Formula & Space group & Functional & Remark & Result \\
\hline
RhTi$_{3}$ & #63 & vdW-DF & - & density of states within about 0.2 eV of the Fermi level 1.072 states/eV per atom \\
AgAl$_{3}$Ge$_{2}$Y$_{3}$ & #189 & r2SCAN+SOC & - & density of states within about 0.2 eV of the Fermi level 0.414 states/eV per atom \\
ordered FeSi$_{0.75}$Ge$_{0.25}$ & #229 & r2SCAN meta-GGA & doubtful & density of states within about 0.4 eV of the Fermi level 0.367 states/eV per atom \\
Cd$_{2}$CuPt$_{3}$ & #164 & PET-OMAD-S (machine-learned potential) & - & elastic constant C44 46.95 GPa; Poisson's ratio (Hill average) 0.369; longitudinal speed of sound in a polycrystal 3.930 km/s; transverse speed of sound in a polycrystal 1.792 km/s; elastic Debye temperature 240.7 K \\